Simulation summary

Sn3Ge2Br8 (R-3m) by r2SCAN+rVV10 -> crystal density 4.45 g/cm³, formation energy with respect to competing phases 52 meV atom⁻¹, cohesion energy 2.99 eV per atom